DFT results

* La<sub>4</sub>BiSbN in Cmcm, #63, Sb-121 Moessbauer spectrometry: r2SCAN+rVV10 isomer shift (IS) at the Sb site relative to InSb 1.46 mm/s, Sb quadrupole coupling constant -2.29 mm/s, antimony electric field gradient (V<sub>zz</sub>) 5.23 ×10²¹ V/m², Sb-site field-gradient asymmetry parameter 0.48
* La<sub>2</sub>Pd<sub>6</sub>BSb in R-3m, #166, Sb-121 Moessbauer spectrometry: DFT (r2SCAN) isomer shift (IS) at the Sb site relative to InSb 2.62 mm/s, Sb quadrupole coupling constant -0.99 mm/s, antimony electric field gradient (V<sub>zz</sub>) 2.26 ×10²¹ V/m², Sb-site field-gradient asymmetry parameter 0.00